When the point defect Ga_{Sn} in CsRbSnI6 (F-43m) (1 in 4) is calculated with PBEsol, the substitution energy is 0.69 eV.
We ran SevenNet-l3i5 (machine-learned potential) on the point defect N_{O} (next to 1 Pd) in Sr2PdO3 (Immm) (1 in 15) and found that its substitution energy is 4.30 eV.
When the point defect Sr_{Ba} (13-fold site) in Ba3Sc2S6 (Fmmm) (1 in 9) is calculated with MACE-MPA-0+D3(BJ) (machine-learned potential), the substitution energy is 0.35 eV.
When the point defect Cl_{C} in Zr2InC MAX phase (1 in 8) is calculated with SevenNet-l3i5 (machine-learned potential), the substitution energy is 0.20 eV.
We ran PBEsol on the point defect P_{Se} in Cu3SSe2 (Cmcm) (1 in 12) (remark: doubtful: it includes the strain energy of another functional's geometry) and found that its substitution energy is 0.31 eV.
We ran PET-OMat-S (machine-learned potential) on the point defect Li_{Zn} in C15 MgZn2 (Fd-3m) (1 in 16) and found that its substitution energy is -0.43 eV.
When Sc substituting for Ti in TiB (Pnma) (1 in 16) is calculated with PBEsol, the substitution energy is 1.14 eV.
We ran LDA on Ge substituting for As (next to 6 Hf and 3 Ru) in Hf2Ru2AsP (P-6) (1 in 6) and found that its substitution energy is 0.24 eV.
We ran r²SCAN on the point defect C_{N} in TaNb2N3 (R32) (under -1% of biaxial strain in the (0001) plane, 1 in 12) (remark: doubtful: it includes the strain energy of another functional's geometry) and found that its substitution energy is 1.94 eV.
When the point defect Cd_{In} in NaInF4 (R-3m) (1 in 4) is calculated with PET-OMat-S (machine-learned potential), the substitution energy is 3.77 eV.
We ran r²SCAN on the point defect N_{O} in Y2CO (R-3m) (1 in 7) and found that its substitution energy is 3.81 eV.
We ran PET-MAD-S 1.6 (machine-learned potential) on the point defect N_{C} (site 2 of 2) in epsilon-Fe2N-type W2C (1 in 9) and found that its substitution energy is -0.16 eV.
When the point defect In_{Hf} in HfTe2 (Fd-3m) (1 in 16) is calculated with PBEsol (remark: doubtful), the substitution energy is 2.37 eV.
When the point defect O_{N} in Sr2NBr (R-3m) (1 in 7) is calculated with r²SCAN, the substitution energy is -2.73 eV.
When the point defect Al_{Si} (site 1 of 4) in ordered Ge0.5Si2Sn0.5C2 (Cm) (1 in 12) is calculated with r²SCAN (remark: doubtful), the substitution energy is -0.82 eV.
We ran rev-vdW-DF2 on Bi substituting for Se in ZrTiS3Se (P3m1) (1 in 4) and found that its substitution energy is 1.92 eV.